{"formula": "solution-phase reaction HOCl + SiH4 → HCl + SiH3(OH) (solvent: water)", "case": "1 mol dm⁻³ in pure water, undissociated forms, no explicit solvent", "xc": "PBE0-D3(BJ)/SMD//B3LYP-D4", "remark": "checked against only a few measurements", "ΔG at 25 °C [kJ/mol]": -322.7}
{"formula": "aqueous reaction C6H5F3Si (SMILES F[Si](F)(F)c1ccccc1) + H2O → SiF3(OH) + C6H6 (SMILES c1ccccc1)", "case": "1 mol dm⁻³ in pure water, undissociated forms, no explicit solvent", "xc": "ωB97M-V/SMD//B3LYP-D4", "remark": "checked against only a few measurements", "ΔG at 25 °C [kJ/mol]": -100.3, "electronic reaction energy [kJ/mol]": -87.2}